DFT results

## gas-phase reaction SnCl3(NHiPr) → SnCl3(NH2) + propene
r2SCAN-D4//PBE0-D3(BJ) results
remark: not checked against measurements
ΔH_rxn at 298 K: 73.8 kJ/mol

## gas-phase reaction Ni(dmamp)2 + NH3 → Ni(NH2)(dmamp) + Hdmamp, dmamp: 1-dimethylamino-2-methyl-2-propoxo
PBE0-D3(BJ) results
remark: not checked against measurements; a ground state's spin is unsure
ΔH_rxn at 298 K: 100.4 kJ/mol
molar reaction entropy Δ_rS_m at 298 K and 1 bar: 98 J/(mol K)

## gas-phase reaction Mo(thd)3 + NH3 → Mo(NH2)(thd)2 + Hthd, thd: 2,2,6,6-tetramethyl-3,5-heptanedionato
ωB97M-V//PBE0-D3(BJ) results
remark: not checked against measurements
ΔH_rxn at 298 K: 173.5 kJ/mol
free energy change ΔG for the reaction at 298 K, 1 bar: 156 kJ/mol
free energy change ΔG for the reaction at 500 K, 1 bar: 143 kJ/mol
free energy change ΔG for the reaction at 700 K, 1 bar: 129 kJ/mol

## gas-phase reaction Ti(CH3CH(CH3)O)4 → Ti(CH3CH(CH2)O)(CH3CH(CH3)O)2 + CH3CH(CH3)OH
r2SCAN-D4//PBE0-D3(BJ) results
remark: not checked against measurements
ΔrH(298 K): 225.9 kJ/mol